{"compound": "SiHMe3 adsorbed on fluorinated rutile TiO2(110), with 5.2 terminal F and 5.2 bridging F per nm²", "system": "molecularly adsorbed at 0.87 per nm²", "method": "r2SCAN+rVV10", "remark": "the surface is metastable, as it has a lower form; at best metastable, as a reacted form is lower in r2SCAN+rVV10", "closest-contact distance between adsorbate H and surface Ti atoms not bonded to each other [angstrom]": 3.52}
{"compound": "the reaction TaH2(NH2)Cp2* → TaH(NH2)Cp2* + H* on N-terminated ε-TaN(10-11)", "method": "rev-vdW-DF2", "remark": "this method missed its lab check; an H atom lies under the surface at this top, so a lower path may exist", "transition-state energy relative to the adsorbed reactant [eV]": 0.73}
{"compound": "MgAl2O4 glass", "system": "one N2 molecule, at one cell's bottleneck, in a ring of 3 Al, 3 Mg and 6 O atoms, centred 1.55 Å from the nearest atom of the undisturbed glass, closest contact N to Mg 2.11 Å", "method": "r2SCAN+rVV10", "remark": "a learned potential made the glass; bonds of the glass change; a lower path may be missing", "jump length across the barrier [angstrom]": 3.8, "Δr_max of the glass atoms (initial to final state of the jump) [angstrom]": 0.9, "saddle-point energy of that single hop relative to its higher-energy endpoint (lower-precision settings) [eV]": 1.81, "E_TS − E(deeper site) for that single hop at coarser settings [eV]": 2.19}
{"compound": "α-cristobalite SiO2(101) with 4.9 single silanols per nm²", "system": "Si atom (in a molecule with no bond to the surface; bonded to 3 H and N) of intact adsorbed SiH3(NEt2), coverage 0.61 per nm²", "method": "r2SCAN ΔSCF on r2SCAN+rVV10 geometries", "remark": "not checked against measurements", "core-level Si 2p3/2 binding-energy shift (relative to Si bonded to 3 H and N in gaseous SiH3(NEt2)) [eV]": 0.28, "initial-state part of the Si 2p3/2 shift (relative to Si bonded to 3 H and N in gaseous SiH3(NEt2)) [eV]": 0.90, "final-state (screening) part of the Si 2p3/2 shift (relative to Si bonded to 3 H and N in gaseous SiH3(NEt2)) [eV]": -0.62}
{"compound": "wurtzite-structured AlN(0001) thin film with ruthenium (0001) top and bottom electrodes shorted together", "system": "8 cation planes thick, hcp Ru strained to fit the film, abrupt single-domain model, with 1 N added for each outermost cation at its top interface, polarized toward the top interface", "method": "LDA on r2SCAN+rVV10 geometries", "remark": "not checked against measurements", "out-of-plane E-field in the film (negative if depolarizing) [MV/cm]": 0.6}
{"compound": "perovskite-type BaTiO3 with 1 Ca on the Ti sublattice and 1 vacancy on the O sublattice per 8 formula units", "system": "most favorable arrangement found, cell and ions relaxed, space group Pm, pseudo-cubic axes with a ≤ b ≤ c, monodomain fixed-strain response at 0 K", "method": "DFT-LDA", "remark": "the same calculation in r2SCAN+rVV10 missed its lab check; functionals give different space groups; the cell is polar, so this may be a frozen ferroelectric's response", "smallest eigenvalue of the static dielectric tensor": 23.4, "largest eigenvalue of the static dielectric tensor": 173}
{"compound": "amorphous In-Zn-O with In:Zn = 1:3", "system": "H on metal at interstitial H (charge -1)", "method": "HSE06 on r2SCAN geometries", "remark": "such values missed their lab check, which had only other elements; a learned potential made the glass; some sites may ionize in a larger cell; some sites aren't minima in HSE06; some sites include a lasting rearrangement of the glass; most sites probably have a lower form", "unsigned quadrupolar coupling C_Q of the ²H nucleus, average of 28 sites [MHz]": 0.058, "min abs(C_Q) for ²H over 28 sites [MHz]": 0.027, "max abs(C_Q) for ²H over 28 sites [MHz]": 0.090, "SD (1σ) of abs(C_Q) for ²H over 28 sites [MHz]": 0.014, "⟨abs(C_Q)⟩ of ²H over 3 sites bonded to 1 In and 1 Zn [MHz]": 0.071, "⟨abs(C_Q)⟩ of ²H over 4 sites bonded to 1 In and 2 Zn [MHz]": 0.052}
{"compound": "substitutional Si on the Cu site at the coincidence-site interface of Al-terminated θ-CuAl2(001) and Ta-terminated WC-structured TaN(0001)", "system": "1.08 nm² of interface per solute atom, surface cell ratio 3:15, relative rotation 15°, residual TaN strain 0.1% / -3.7%", "method": "DFT (PBEsol)", "remark": "the same calculation in r2SCAN missed its lab check; an idealized interface, with no sites tried inside the TaN; the fracture surfaces are metastable; a lower, rearranged form isn't counted; may depend strongly on the coverage; the conductor would break within itself first", "Rice-Wang change in work of separation per solute atom, solute on the CuAl2 fracture surface (negative if embrittling) [eV]": -0.35}
{"compound": "SiH2I on Si-terminated MnP-type RhSi(011) (cell axes b < a < c) pre-covered with 12.6 Si/nm²", "system": "in-plane cell area 1.58 nm²", "method": "rev-vdW-DF2", "remark": "this method missed its lab check on clean surfaces; the search may have missed a lower arrangement of the layer", "E_form (ref. SiH4(g), HI(g), H2(g)) [eV]": -1.54, "coverage-induced change in adsorption energy from the clean surface (positive if weaker) [eV]": 0.78}
{"compound": "Ca and Zr co-doped wurtzite GaN (16.7% and 16.7% of cation sites, respectively)", "system": "(0001) thin film under 0% biaxial strain, one quasirandom Ga32Ca8Zr8N48 supercell", "method": "DFT (PBEsol)", "remark": "not checked against measurements", "a-axis lattice parameter [angstrom]": 3.356, "lattice parameter c [angstrom]": 5.292}
{"compound": "baddeleyite (zirconia)", "system": "N_O–Ti_Zr pair, charge +2, spin 1/2, on the O site with 3 Zr at a mean 2.09 Å, about C1 symmetry, nucleus: N with 1 O at 1.36 Å, 1 Ti at 2.02 Å and 1 Zr at 2.37 Å, part of the defect and with the most spin", "method": "HSE06 hybrid DFT", "principal component of A(¹⁴N) with the smallest absolute value [MHz]": -4.09, "¹⁴N HFC principal value A_ii (second largest in magnitude) [MHz]": -9.65, "¹⁴N HFC tensor principal value of greatest magnitude [MHz]": 114, "core spin-polarisation contribution to the ¹⁴N Fermi contact term [MHz]": -41.8}
{"compound": "gas-phase reaction Ga(OAc) → Ga + OAc", "method": "a collision-limit estimate on CCSD(T)//PBE0-D3(BJ)", "remark": "not checked against measurements; the program warned about an electronic state", "common logarithm of an upper bound on the high-pressure-limit rate constant in s⁻¹ at 200 °C": -34.2, "common logarithm of an upper bound on the high-pressure-limit rate constant in s⁻¹ at 300 °C": -25.4, "common logarithm of an upper bound on the high-pressure-limit rate constant in s⁻¹ at 400 °C": -19.1}